| Formula | Case | Theory | Remark | Result |
|---|---|---|---|---|
| Ca-deficient perovskite CaTiO<sub>3</sub> with 1 Ca-site vacancy and 2 Ca-site Gd per 8 f.u. | lowest-energy config. found, stress = 0, SG Pm, pseudocubic a ≤ b ≤ c, single domain, 0 K, const. strain | PBEsol | the same calculation in r2SCAN+rVV10 missed its lab check; the perovskite cell's tilts and polarity may come from its cation order; the cell is polar, so this may be a frozen ferroelectric's response; r2SCAN+rVV10 overestimates undoped CaTiO3's permittivity | dielectric constant along a between fields of ±1 MV/cm 104; polarization change ΔP along a under an applied field of 1 MV/cm 9.08 μC/cm2; energy storage density at 1 MV/cm along the a axis 4.38 J/cm³ |
| activated complex in the gas-phase protolytic reaction between SiHCl(NH<sub>2</sub>)<sub>2</sub> and NH<sub>3</sub> that yields SiH(NH<sub>2</sub>)<sub>3</sub> and HCl | elementary reaction 2 of 2 in the spin-singlet route | ωB97X-D3(BJ) | - | r_H–Cl (bond formed during the reaction) 1.51 angstrom; Mayer bond order for the hydrogen–chlorine bond established in the course of the reaction 0.62 |